{"compound": "HfSi", "space_group": "Pnma", "system": "V_HfV_Si", "method": "r²SCAN", "remark": "this method missed its lab check on diffusion in compounds", "E_f,eff (300 °C, stoichiometric composition) [eV]": 3.82}
{"compound": "single Al vacancy at the Al-terminated ScAl(100) surface (CsCl type)", "system": "most stable termination, unreconstructed", "method": "r²SCAN", "remark": "not checked against measurements; uses lower magnetic states in which it wasn't relaxed", "E_f,eff (300 °C, stoichiometric bulk reference) [eV]": 0.47}
{"compound": "surface V vacancy on C40-VSi2(0001) with Si/V termination", "system": "ideal, unreconstructed surface", "method": "RPBE", "remark": "not checked against measurements; uses lower magnetic states in which it wasn't relaxed; this ideal face wouldn't be stable in equilibrium", "E_f,eff (300 °C, stoichiometric bulk reference) [eV]": 0.04}
{"compound": "vacancy on the Al sublattice at the Lu-terminated (100) facet of Al2Lu (C15)", "system": "most stable termination, unreconstructed", "method": "RPBE", "remark": "not checked against measurements; its lowest form is Lu vacancy plus Lu on Al's site; this ideal face wouldn't be stable in equilibrium", "E_f,eff (300 °C, stoichiometric bulk reference) [eV]": 0.28}
{"compound": "surface Zr vacancy on C49-ZrSi2(001) with Si/Zr termination", "system": "ideal, unreconstructed surface", "method": "RPBE", "remark": "not checked against measurements; its lowest form is Si vacancy plus Si on Zr's site; a lower form of the defect may exist; this ideal face wouldn't be stable in equilibrium", "E_f,eff (300 °C, stoichiometric bulk reference) [eV]": 0.37}
{"compound": "Al3Hf", "space_group": "I4/mmm", "system": "V_AlV_Hf, Strukturbericht D0_22", "method": "RPBE", "remark": "the same calculation in r2SCAN missed its lab check on diffusion in compounds", "E_f,eff (300 °C, stoichiometric composition) [eV]": 3.44}
{"compound": "RhSi", "space_group": "P213", "system": "interstitial Rh", "method": "GGA-PBEsol", "remark": "not checked against measurements", "E_f,eff (300 °C, stoichiometric composition) [eV]": 4.26}
{"compound": "Al surface vacancy on Al-terminated D0_22-Al3Nb(110)", "system": "most stable termination, unreconstructed", "method": "RPBE", "remark": "not checked against measurements", "E_f,eff (300 °C, stoichiometric bulk reference) [eV]": 1.27}